[r2SCAN with HSE06 band edges] 3C-silicon carbide (F-43m), Ga at the C position (remark: this method missed its lab check): lowest stable charge state = -1 e
[HSE06] (Li, B)-codoped w-ZnO with Li on 16.7% and B on 16.7% of cation sites, zero stress, one Zn32Li8B8O48 special quasirandom structure (SQS) (remark: the same calculation in r2SCAN+rVV10 missed its lab check): high-frequency dielectric constant perpendicular to the c axis = 3.30, electronic dielectric constant along [0001] = 3.37
[HISS] monoclinic gallium(III) oxide, Pt at the Ga position, Ga site surrounded by 6 O atoms averaging 2.00 Å away, m_tot(q = +1) = 0 μB, m_tot(q = 0) = 1 μB (remark: such barriers missed their lab check, and real ones can be far lower): classical electron-capture energy barrier from the crossing of the configuration-coordinate curves, initial charge +1 = 0.02 eV, electron capture barrier from Marcus theory (initial charge state +1) = 0.02 eV
[PBEsol] polar orthorhombic (Pca21) ZrO2 with Ga on 6.25% of the cation sites and compensating vacancies on 1.56% of the O sites, single-domain (001) epitaxial film at -2% in-plane biaxial strain, single Zr30Ga2O63 SQS, 1 ∥ long axis, 3 ∥ polarization defined relative to the fluorite phase (remark: not checked against measurements; functionals disagree widely): d33,f (clamped film, out-of-plane) = -0.90 pm/V
[r2SCAN on HSE06 geometries] monoclinic hafnia, Ni at the Hf position, charge 0, spin 1, about C1 symmetry, nucleus: Ni with 6 O at 1.86 to 2.18 Å, part of the defect and with the most spin (remark: the ground state is unsure): net unpaired spin inside the atomic Voronoi polyhedron = 0.973 electrons
[RPBE + transition-state theory with r2SCAN vibrations] Ru adatom on hcp Ru(10-11), unreconstructed surface, lowest-energy termination (remark: the same calculation in r2SCAN missed its lab check): log10 of the surface-defect hopping diffusivity in cm²/s at 300 °C, transverse to [010] = -11.0, log10 of the thickness–diffusivity product δD_s for surface diffusion perpendicular to [010] in cm³ s⁻¹ at 100 °C = -32.1, log10 of the thickness–diffusivity product δD_s for surface diffusion perpendicular to [010] in cm³ s⁻¹ at 300 °C = -24.3, log10 of the thickness–diffusivity product δD_s for surface diffusion perpendicular to [010] in cm³ s⁻¹ at 400 °C = -22.2
[transition-state theory on r2SCAN+rVV10] 2×1-reconstructed clean Si(001), reaction SiH2Cl2(g) → SiHCl2* + H* (dissociative adsorption; SiHCl2 goes to the Ge atom and H to the Si atom) at the two atoms of one dimer (bare Si and bare Ge), 2.36 nm² simulation cell (remark: this method missed its lab check on barriers): log10 of the number of barrier crossings per second per free site from the gas at 1 Torr, 400 °C = 2.0, log10 of the number of barrier crossings per second per free site from the gas at 1 Torr, 600 °C = 1.8, log10 of the number of barrier crossings per second per free site from the gas at 1 Torr, 800 °C = 1.8, log10 of the number of barrier crossings per second per free site from the gas at 1 Torr, 1000 °C = 1.8, log₁₀ of the first-order rate constant for reaction from the adsorbed state, in s⁻¹, at 400 °C = 9.5, log₁₀ of the first-order rate constant for reaction from the adsorbed state, in s⁻¹, at 600 °C = 10.0
[PBEsol + Landauer transport] Ni-doped Σ5 (210)[001] symmetric tilt grain boundary in fcc Rh, occupying Rh lattice sites, 1.24 solutes per nm² (remark: the same calculation in r2SCAN missed its lab check on pure metals' clean boundaries; what a magnetic solute adds depends strongly on the functional; the functionals differ on the solute's moment; may not be converged; its magnetic state is unsure): spin-up RA product = 0.697 fΩ m², spin-down channel area-specific resistance = 0.697 fΩ m²
[ωB97X-D3(BJ)] gaseous CoBr(CO)⁻, doublet, anion of: bromo(carbonyl)cobalt: Hirshfeld partial charge on cobalt = -0.18 e, Hirshfeld partial charge on bromine = -0.46 e, carbonyl ligand Hirshfeld charge q(CO) = -0.36 e, Hirshfeld Nα − Nβ for the Co atom = 1.31, Hirshfeld Nα − Nβ for the Br atom = 0.02, Hirshfeld spin density on the CO ligand = -0.33
[r2SCAN + Boltzmann transport] antifluorite diiridium phosphide (remark: this method missed its lab check; the lattice has imaginary phonons at 295 K in one or more functionals): ρph(295 K) = 3.78 μΩ-cm, ρph(373 K) = 4.89 μΩ-cm, ρph(673 K) = 9.10 μΩ-cm
[r2SCAN-D4//PBE0-D3(BJ)] gas-phase reaction SiF3CH3 → SiF3CH2 + H (remark: not checked against measurements): molar reaction enthalpy at 298 K = 413.5 kJ mol⁻¹
[ωB97M-V//PBE0-D3(BJ)] gas-phase reaction SiCpMe3 → SiCpMe2 + Me: BDE_298 = 395.1 kJ mol⁻¹, ΔG_rxn at 298 K and 1 bar = 345 kJ mol⁻¹, ΔG_rxn at 500 K and 1 bar = 310 kJ mol⁻¹, ΔG_rxn at 700 K and 1 bar = 276 kJ mol⁻¹
[r2SCAN-D4//ωB97X-D3(BJ)] gas-phase dissociative electron attachment e⁻ + HNEt2 → NEt2⁻ + H, parent molecule: diethylamine (remark: not checked against measurements): thermodynamic threshold (T = 0 K) = 3.10 eV
[RPBE//rev-vdW-DF2] Ti(CH2)(CH3)Cp2 adsorbed on Si-terminated TiSi(210) (axes b < c < a) (remark: the same calculation in rev-vdW-DF2 missed its lab check): formation energy relative to Ti(s), CH4(g) and H2(g) = 13.94 eV
[PBE0-D3(BJ)//ωB97X-D3(BJ)] the gas-phase ion-pair formation e⁻ + Hf(MeCp)(NMe2)2 → Hf(MeCp)(NMe2)⁺ (rearranged) + NMe2⁻ + e⁻ (remark: not checked against measurements): thermodynamic threshold (T = 0 K) = 8.75 eV
[optB88-vdW//PBE0-D3(BJ)] gas-phase reaction AlH2(MeCp) → AlH + cyclo[C(CH3)CHCH2CHCH] (remark: the same calculation in ωB97M-V missed its lab check on main-group barriers; the saddle lies below the separated products; a bond opens before this saddle, over an unknown barrier): activation enthalpy at 298 K (one step) = 185.9 kJ mol⁻¹
[r2SCAN+rVV10] a single Mo adatom on two layers of pseudomorphic W on Ta(110) (remark: the added element's arrangement is assumed): closest W separation at the energetically most favourable adsorption site = 2.45 Å, vertical distance above the outermost atom of the clean surface, at the minimum-energy site = 1.76 Å, Bader charge at the lowest-energy site = -0.15 e, adatom spin moment magnitude (Hirshfeld) at the preferred adsorption site = 0.00 μB
[PBEsol] Mo at the Ru(0001)/TiN(111) coincidence interface with N-terminated TiN, one impurity atom per 1.01 nm², near-coincidence match of 16:13 surface cells, in-plane rotation 13.9°, misfit accommodated by straining TiN 0.3% and 0.3% (remark: the same calculation in r2SCAN missed its lab check; an idealized interface, with no sites tried inside the TiN): Rice-Wang change in work of separation per solute atom, solute on the TiN fracture surface (negative if embrittling) = 0.06 eV
[CCSD(T)//ωB97X-D3(BJ)] appearance of Cl⁺ from gaseous MoCl(CO) under electron impact (co-products: Mo(CO) + 2 e⁻) (remark: not checked against measurements): thermodynamic threshold (T = 0 K) = 17.72 eV
[r2SCAN+rVV10] iPrOH adsorbed on dried amorphous SiO2, with strained, exposed Si and 1.4 free OH per nm², coverage 0.69 per nm², reacted: split into C3H7O (on Si) and H (on O), 1 O-H bond opened (remark: this method missed its lab check; one small patch, and a learned potential made the glass; the surface is metastable, as it has a lower form; other products may be lower): reactive adsorption energy E_ads vs. gas-phase adsorbate (more negative = stronger binding) = -2.45 eV
[r2SCAN+rVV10//rev-vdW-DF2] CoF* → Co* + F* step on the (100) surface of CoSi with mixed Co/Si termination (remark: this method puts whole depositions too far uphill; the energy of spin polarization is rev-vdW-DF2's; the slab's lower magnetic state isn't used): ΔEr (each adsorbed species calculated separately) = 0.12 eV
[optB88-vdW//rev-vdW-DF2] Ta(NH)Cl3 on N-terminated ε-TaN(10-11) (remark: the same calculation in rev-vdW-DF2 missed its lab check; some starts fell apart, so it may be short-lived): formation energy relative to Ta(s), HCl(g), NH3(g) and H2(g) = -7.58 eV
[r2SCAN] O-site-doped ZnO (P63mc, [S]/([S]+[O]) = 2.78%, N_S = 1.2×10²¹ cm⁻³), ordered doping, neutral 3m-symmetry centers, lattice parameters constrained to those of the undoped r2SCAN crystal (remark: not checked against measurements): average first-shell distance around sulfur = 2.232 Å, distance from S to its closest neighboring atom = 2.226 Å, longest bond length around S = 2.250 Å, deviation of the sulfur position from the ideal site = 0.03 Å, average bond length of the replaced host atom before doping = 1.973 Å
[r2SCAN on HSE06 geometries] IGZO (P2/m), defect pair of Hf at the In position and a vacant Zn site, Ga and Zn ordered in rows, charge 0, spin 1/2, on the In site with 6 O at a mean 2.19 Å, about C1 symmetry, nucleus: Ga with 4 O at 1.84 to 1.88 Å, 2.42 Å from the atom with the most spin (remark: this charge is never the stable one; the sign means little, as η is near 1): e²qQ/h for ⁶⁹Ga = 13.7 MHz
[HSE06 on HSE06+D3(BJ) geometries] amorphous Al2O3 on SnO(001), Al atom (bonded to 4 O at 1.74 to 1.78 Å; 6.4 Å into the amorphous Al2O3 from the interface) in a stack (remark: one small model of the interface): net charge on Al from ground-state IAO population analysis = 1.34 e
[collision-limit rate theory on ωB97M-V//ωB97X-D3(BJ)] ligand-exchange pathway from In(CH3)3 + Al(CH3)2Cl to In(CH3)2Cl + Al(CH3)3 in the gas phase (remark: not checked against measurements; no saddle was found, and the real rate may be far lower): decadic logarithm of an upper limit on the probability that a collision results in reaction at 100 °C in the high-pressure limit = -2.2, decadic logarithm of an upper limit on the probability that a collision results in reaction at 200 °C in the high-pressure limit = -1.8, decadic logarithm of an upper limit on the probability that a collision results in reaction at 300 °C in the high-pressure limit = -1.6, decadic logarithm of an upper limit on the probability that a collision results in reaction at 400 °C in the high-pressure limit = -1.5
[r2SCAN] amorphous gallium zinc oxide with an atomic Ga:Zn ratio of 1:1, Zn atom (bonded to 4 O; 3.17 Å from the defect) at an O vacancy holding one H (charge -1; as H on metal; the missing O was bonded to 3 Ga; nearest metals Ga at 1.8 Å, Ga at 1.9 Å, Ga at 2.3 Å, Zn at 3.1 Å and Zn at 3.2 Å) (remark: not checked against measurements; a learned potential made the glass; metals trap two of the electrons, and in HSE06 such forms are almost never as stable as charge +1; without the cell's charged background, about 0.2 eV higher per unit of positive charge; with the core hole its sign may differ): initial-state Zn 1s core-level binding energy shift relative to the Zn average in the defect-free film = 0.33 eV, ΔEB(Zn 1s, initial state) with respect to the same site in the defect-free cell = -0.04 eV
[rev-vdW-DF2] Ni(cyclo[C(CHCH3)CHCHCHCH]) adsorbed on Al/Ni-terminated NiAl(110): net atoms-in-molecules (AIM) charge of the adsorbate = -1.18 e, ΔΦ (after minus before adsorption) at one adsorbate per 0.94 nm² = -0.53 eV, wavenumber of the stiffest harmonic adsorbate mode = 3147 cm^-1
[transition-state theory on optB88-vdW//r2SCAN+rVV10] clean W(110), MoCl5 adsorbed on a full inhibitor layer of HCOOH (bound by HCOOH → CHO2* + ½ H2; 7.4 per nm²), 1.48 nm² periodic slab model (remark: not checked against measurements; with estimated vibrations): Arrhenius activation energy of molecular desorption at 400 °C = 1.75 eV, log10 of the rate coefficient for molecular desorption in s⁻¹ at 250 °C = 0.8, log10 of the rate coefficient for molecular desorption in s⁻¹ at 400 °C = 4.6, log10 of the rate coefficient for molecular desorption in s⁻¹ at 550 °C = 7.0
[ωB97X-D3(BJ)] gas-phase reaction MoOF4 + Si(NH2)3 → MoF4 + Si(O)(NH2)3, second reactant: a molecular model of a K centre, which is a threefold Si with an unpaired electron; surface modeled: silicon nitride: d(Mo-O) for the reacting bond of reactant 1 = 1.63 Å, MBO(Mo–O) for the reacting bond in the first reactant = 2.07, q_Hirshfeld(Mo) in the first reactant = 1.13 e
[HSE06 on r2SCAN geometries] non-crystalline In–Ga–Zn oxide with [In]:[Ga]:[Zn] = 2:2:1, O atom (bonded to 3 In and 1 Zn at 1.96 to 2.19 Å), defect-free, melt-quenched sample 3 (remark: such values missed their lab check; a learned potential made the glass): ¹⁷O quadrupolar coupling constant C_Q = 2.85 MHz
[HSE06 on r2SCAN geometries] silicon (Fd-3m), Ge dopant at an Si lattice site, 1/2⟨110⟩{001} Lomer edge dislocation,, Burgers vector 1/2⟨110⟩, line along ⟨110⟩, glide plane (001), core structure: 5/7 ring, one defect per 15.4 Å of line (remark: the same calculation in r2SCAN missed its lab check; the crystal between the cell's cores is strongly sheared): defect–dislocation binding energy for q = 0, positive for attraction = 0.21 eV